Simulation summary

| Crystal | Space group | Functional | Result |
|---|---|---|---|
| Sc6RhAl5 | Cmmm | r2SCAN | E_f -0.56 eV/atom |
| Sn2P2Se6 | P21/c | r2SCAN+rVV10 shifted to the HSE06 gap | principal index of refraction at λ = 589 nm with vibration direction 11° from c 3.71; n (E ∥ b, λ = 589 nm) 3.73; n (λ = 589 nm, E at 45° to a) 3.97 |
| CrZrTiO6 | P42nm | HSE06 | magnitude of the largest Cr magnetic moment within atomic spheres 1.74 Bohr magnetons |
| K3V5O14 | P31m | r2SCAN shifted to the HSE06 gap | refractive index for 589 nm light polarised normal to the c axis 2.19; refractive index along the c axis at 589 nm 2.03 |
| Pd4InSb12 | Im-3 | r2SCAN+rVV10 | Im ε_inter at ħω = 3 eV 20; Im ε_inter at ħω = 5 eV 6.0 |
| TaRh6Pt2 | C2/m | r2SCAN | average QTAIM atomic volume of Ta 11.7 Å^3; average QTAIM atomic volume of Rh 14.2 Å^3; average QTAIM atomic volume of Pt 16.4 Å^3 |
| K2Cu4Sc4S9 | C2/m | HSE06 | calculated lowest direct bandgap 1.80 eV; calculated band-gap energy (incl. SOC) 1.61 eV |
| Y3Ir2Si4 | C2/m | r2SCAN | V/N 19.7 Å³ per atom |
| Sr3CrSb2O9 | P-3m1 | r2SCAN+U | Cr local moment 2.65 Bohr magnetons; Sb local moment 0.03 Bohr magnetons |
| Fr2RbCuF6 | Fm-3m | r2SCAN | Vzz(F) 12.1 ×10²¹ V/m²; EFG asymmetry parameter η at the F site 0.00 |
| CmIBr2 | C2/m | r2SCAN+rVV10 | average QTAIM atomic volume of Cm 20.5 Å^3; average QTAIM atomic volume of I 52.3 Å^3; average QTAIM atomic volume of Br 40.7 Å^3 |
| HfTaC | Pnma | r2SCAN | Fermi-level DOS including spin-orbit effects 0.46 per eV per atom; cohesive energy with SOC 7.74 eV/atom |